{"compound": "Hf₆PtAl₂", "space_group": "P6̄2m, hexagonal", "system": "-3% biaxial strain in the (11-20) plane, other dimensions held", "method": "HISS", "theoretical band gap [eV]": 0.00}
{"compound": "Zn₂Hg₂SeTe₃", "space_group": "P3m1, trigonal", "system": "-0.8% biaxial strain in the (10-10) plane", "method": "HISS", "theoretical band gap [eV]": 0.66}
{"compound": "K2HSCl", "space_group": "P21/m", "method": "HSE06", "theoretical band gap [eV]": 4.66}
{"compound": "AgIn", "space_group": "Amm2", "method": "r2SCAN+SOC", "theoretical band gap [eV]": 0.00}